DFT results

DFT (r2SCAN) gives the Mn-Ru compound MnRu [Pm3̄m, No. 221] a compression modulus of 207 GPa.
DFT (r2SCAN) predicts that Au₄Ti₅N₄ (gold titanium nitride) [P3̄m1, No. 164] has a compression modulus of 199 GPa.
DFT (PBE) gives the Gd-Mg-Au compound GdMgAu [P6̄2m, No. 189] a compression modulus of 65 GPa.
r²SCAN+rVV10 gives BeCO₃ [P3₁21, No. 152] a compression modulus of 100 GPa.
DFT (r2SCAN) gives NbCoB₂ (niobium cobalt boride) [Pnma, No. 62] (no spin) a compression modulus of 297 GPa.
r²SCAN+rVV10 gives Tl4HgTe2Se [Iba2] a compression modulus of 26 GPa.
DFT (r2SCAN) predicts that CeRe5B4 [P2/m] has a compression modulus of 254 GPa.
r²SCAN+U predicts that CoAlO₃ (cobalt aluminum oxide) [R3c, No. 161] (no spin) has a compression modulus of 263 GPa.
DFT (r2SCAN) predicts that LiTaO₂ (lithium tantalum oxide) [P6₃/mmc, No. 194] has a compression modulus of 176 GPa.
r²SCAN+rVV10 gives KTa₂O₄F₃ [I4/mmm, No. 139] a compression modulus of 87 GPa.
DFT (r2SCAN) gives Ti2CrB6 [P6/mmm] a compression modulus of 250 GPa.
DFT (PBE) gives Eu3S2F4 [I4/mmm] a compression modulus of 78 GPa.
r²SCAN+rVV10 gives RbScF₄ (rubidium scandium fluoride) [Cmcm, No. 63] a compression modulus of 46 GPa.
DFT (r2SCAN) predicts that ScReB₄ (scandium rhenium boride) [P6/mmm, No. 191] has a compression modulus of 263 GPa.
Experiment gives ZrB2 (P6/mmm) a bulk modulus of 218 GPa. DFT (r2SCAN) gives AlB2-type ZrB₂ [P6/mmm, No. 191] a compression modulus of 243 GPa.
DFT (PBE) gives PrAl₂Si₂ (praseodymium aluminum silicide) [P3̄m1, No. 164] a compression modulus of 75 GPa.